1. CuRh5Al9 in R3: MACE-MPA-0 (machine-learned potential) volume per atom 15.6 Å³/atom
2. CuGe4Se3Te2 in I4mm: optB88-vdW volume per atom 24.8 Å³/atom
3. WTiS2Se2 in P-6m2, -1.2% biaxial strain parallel to (0001): rev-vdW-DF2 volume per atom 19.3 Å³/atom
4. K2LiP in Cmcm: r2SCAN volume per atom 28.4 Å³/atom
5. ScIn5B2N8 in P3m1: TM volume per atom 13.2 Å³/atom
6. ordered Zn0.75Cd0.25SiAs1.5Sb0.5 in P1: SevenNet-0 (machine-learned potential) volume per atom 24.3 Å³/atom
7. W3S2 in I4/mmm: rVV10 volume per atom 17.2 Å³/atom
8. TiCoNi2 in P4/mmm, -1% biaxial strain parallel to (001): EAM (force field) volume per atom 12.3 Å³/atom